First-principles data

Formula & Symmetry & Case & Theory & Remark & Vertical distance of oxygen above the slab's uppermost atom [Å] & d$_{min}$(O_ads–Ag) [Å] \\
\hline
cubic silver & Fm$\bar{3}$m, No. 225 & free-standing 0.71 nm thick (111) film, 3 atomic planes, ordered array of 6.9 O adatoms per nm² on the upper surface & r2SCAN & magnetic here, unlike the bulk, perhaps spuriously & 1.14 & 2.10 \\